Computed values

r2SCAN predicts that beta′-NbRu has an electronic DOS at the Fermi energy of 1.14 per eV per atom.
r2SCAN gives CoCr3V4 (space group Pmmm) an electronic DOS at the Fermi energy of 0.49 per eV per atom.
r2SCAN predicts that Ni2TiZn (space group P4/mmm) has an electronic DOS at the Fermi energy of 0.74 per eV per atom.
r²SCAN+rVV10 predicts that LaMgBi2 (space group P4/nmm) has an electronic DOS at the Fermi energy of 0.36 per eV per atom.
r2SCAN gives FeTi4Zn3 (space group P4/mmm) an electronic DOS at the Fermi energy of 0.36 per eV per atom.
r2SCAN predicts that Au6GaSiSr2 (space group R-3m) has an electronic DOS at the Fermi energy of 0.30 per eV per atom.
r2SCAN predicts that CoMn3Rh12 (space group P4/mmm) has an electronic DOS at the Fermi energy of 1.00 per eV per atom.
r2SCAN predicts that Pd5Ti4Zn (space group P4/mmm) has an electronic DOS at the Fermi energy of 0.70 per eV per atom.
r2SCAN predicts that La2OSi2Y2 (space group I4/mmm) has an electronic DOS at the Fermi energy of 0.43 per eV per atom.
r2SCAN predicts that NiPtZn2 (space group I4/mmm) has an electronic DOS at the Fermi energy of 0.28 per eV per atom.
r2SCAN gives CaPd7Te2 (space group I4/mmm) an electronic DOS at the Fermi energy of 0.50 per eV per atom.
r2SCAN gives CrTe4TiV (space group Cm) an electronic DOS at the Fermi energy of 0.25 per eV per atom.